C<sub>13</sub>H<sub>11</sub>ClCuN<sub>3</sub> (Cmc2<sub>1</sub>) / r2SCAN+rVV10 / volume per atom 10 Å³ per atom